| crystal | system | method | remark | Ga 1s binding energy shift in the initial-state approximation, relative to the Ga mean in the pristine film [eV] | initial-state chemical shift of the Ga 1s XPS binding energy from the same atom's defect-free value [eV] |
|---|---|---|---|---|---|
| amorphous InGaZnO_x (In/Ga/Zn molar ratio 2/1/1) | Ga atom (bonded to 4 O; to 5 O without the defect; 2.50 Å from the defect) at an O vacancy (charge +2; the missing O was bonded to 2 Ga and 1 Zn; nearest metals Zn at 2.0 Å, Ga at 2.2 Å, Ga at 2.3 Å, Ga at 2.5 Å and Ga at 3.3 Å) | r2SCAN | not checked against measurements; a learned potential made the glass; without the cell's charged background, about 0.2 eV higher per unit of positive charge; with the core hole its sign may differ | 0.66 | 0.43 |
| glassy InGaZnO4 | Ga atom (bonded to 4 O; 2.99 Å from the defect) at an O vacancy holding two H (charge +2; as one H on metal and a hydroxyl; the missing O was bonded to 2 In, 1 Ga and 1 Zn; nearest metals In at 2.0 Å, Zn at 2.1 Å, Ga at 2.3 Å, In at 2.8 Å and Zn at 3.2 Å) | r2SCAN | not checked against measurements; a learned potential made the glass; without the cell's charged background, about 0.2 eV higher per unit of positive charge; with the core hole its sign may differ | 0.18 | 0.24 |
| indium gallium oxide (amorphous, 1 In per 5 Ga) | Ga atom (bonded to 4 O; 3.83 Å from the defect) at an O vacancy (charge +2; the missing O was bonded to 3 Ga; nearest metals Ga at 2.0 Å, Ga at 2.1 Å, Ga at 2.5 Å, In at 3.0 Å and Ga at 3.3 Å) | r2SCAN | not checked against measurements; a learned potential made the glass; without the cell's charged background, about 0.2 eV higher per unit of positive charge; with the core hole its sign may differ | 0.50 | -0.08 |
| amorphous InGaZnO_x (In/Ga/Zn molar ratio 2/2/1) | Ga atom (bonded to 5 O; 2.84 Å from the defect) at interstitial H (charge -1; as a hydroxyl; nearest metals Zn at 2.3 Å, Zn at 2.4 Å, Ga at 2.7 Å, Zn at 2.7 Å and Ga at 2.7 Å) | r2SCAN | not checked against measurements; a learned potential made the glass; the structure isn't a minimum in HSE06; metals trap two of the electrons, and in HSE06 such forms are almost never as stable as charge +1; without the cell's charged background, about 0.2 eV higher per unit of positive charge; with the core hole its sign may differ | -0.03 | 0.04 |